{"compound": "cleavage of SiF3N(CH3)2* into N(CH3)2* and SiF3* on δ-Ni2Si(100) terminated by Ni (axis convention b < a < c)", "method": "harmonic transition-state theory on r2SCAN+rVV10//rev-vdW-DF2", "remark": "the same calculation in rev-vdW-DF2 missed its lab check on barriers; DFT didn't follow the whole path", "log10 k_fwd (s⁻¹) at 200 °C": 2.6, "log10 k_fwd (s⁻¹) at 300 °C": 4.3, "log10 k_fwd (s⁻¹) at 400 °C": 5.5, "base-10 logarithm of the per-site reverse rate constant in s⁻¹ at 300 °C and unit coverages": 3.4, "log10 of the reactive sticking coefficient at 300 °C": -2.5}
{"compound": "amorphous InGaZnO4 (cooled at 270 K/ps)", "system": "In atom (bonded to 4 O and 1 H; to 5 O without the defect; 2.17 Å from the defect) at an O vacancy holding two H (charge 0; as two H on metals; the missing O was bonded to 2 In, 1 Ga and 1 Zn; nearest metals Ga at 1.8 Å, In at 2.2 Å, In at 2.3 Å, Zn at 2.3 Å and In at 3.6 Å)", "method": "r2SCAN meta-GGA", "remark": "such values missed their lab check, which had only other elements; a learned potential made the glass", "¹¹⁵In C_Q [MHz]": -81, "η (EFG)": 0.68}